## Cl2 Li1 O4 Sb3 (space group Amm2)
DFT (PBEsol) results
theoretical min. direct gap: 2.492 eV